Calculated properties

DD-PBE0 on HSE06 geometries gives a strontium atom occupying a gallium lattice site in beta-gallium sesquioxide (charge +1, spin 1, on the Ga site with 6 O at a mean 2.00 Å, about Cs symmetry, nucleus: Sr with 7 O at 2.25 to 2.87 Å, part of the defect, 2.39 Å from the atom with the most spin) (remark: a lower, rearranged state exists) a quadrupole coupling eQVzz/h of ⁸⁷Sr of -83.7 MHz and a net spin on the atom (in its Voronoi cell) of 0.021 electrons.
HSE06 hybrid DFT predicts that a strontium atom occupying a hafnium lattice site in hafnium(IV) oxide (Pca2_1, #29) (charge -1, spin 1/2, about C1 symmetry, nucleus: Sr with 8 O at 2.32 to 3.04 Å, part of the defect, 2.33 Å from the atom with the most spin) (remark: this charge is never the stable one; the electron may be partly the host's own) has a quadrupole coupling eQVzz/h of ⁸⁷Sr of -57.4 MHz, a field-gradient asymmetry η of 0.72, a net spin on the atom (in its Voronoi cell) of 0.022 electrons, a net s spin on the atom (in its PAW sphere) of 0.007 electrons, a net p spin on the atom (in its PAW sphere) of 0.013 electrons and a net d spin on the atom (in its PAW sphere) of 0.013 electrons.
PBEsol on HSE06 geometries predicts that a fluorine atom occupying an oxygen lattice site paired with a magnesium atom occupying a titanium lattice site in antiferrodistortive strontium titanium trioxide (charge 0, spin 1/2, on the O site with 4 Sr and 2 Ti at a mean 2.49 Å, about C1 symmetry, nucleus: Sr with 11 O at 2.61 to 2.92 Å and 1 F at 2.97 Å, 2.72 Å from the atom with the most spin) (remark: this charge is never the stable one; some of the distortion may be the host's own) has a quadrupole coupling eQVzz/h of ⁸⁷Sr of -9.29 MHz and a net spin on the atom (in its Voronoi cell) of -0.001 electrons.
PBEsol on HSE06 geometries gives a strontium atom occupying a zirconium lattice site paired with a tantalum atom occupying a zirconium lattice site in m-zirconium(IV) oxide (charge -2, spin 1/2, about C1 symmetry, nucleus: Sr with 7 O at 2.29 to 2.48 Å, part of the defect, 3.36 Å from the atom with the most spin) a quadrupole coupling eQVzz/h of ⁸⁷Sr of 39.3 MHz and a net spin on the atom (in its Voronoi cell) of 0.001 electrons.